Computed values

gaseous AsMe2(OiPr), name: isopropoxydimethylarsine by ωB97M-V//ωB97X-D3(BJ) (remark: the ion is at best metastable) → As 4p share of the extra electron's orbital in the relaxed anion 68 %, O 2p share of the extra electron's orbital in the relaxed anion 18 %, H 1s share of the extra electron's orbital in the relaxed anion 6 %, share of the extra electron's orbital in the relaxed anion that lies outside the free atoms' occupied shells 5 %, root-mean-square radius of the extra electron's orbital in the relaxed anion 2.1 Å